Calculated properties

With HSE, we obtain for a substitutional zirconium impurity at the hafnium site complexed with a substitutional silicon impurity at the hafnium site in polar orthorhombic hafnium dioxide in No. 29 (charge +1, spin 1/2, about C1 symmetry, nucleus: Hf with 7 O at 2.01 to 2.48 Å, 2.48 Å from the atom with the most spin) (remark: the electron may be partly the host's own; the isotropic part lacks core polarization) an isotropic ¹⁷⁷Hf hyperfine coupling a of -4.03 MHz and an axial ¹⁷⁷Hf hyperfine coupling b (A∥ = a + 2b) of 0.12 MHz.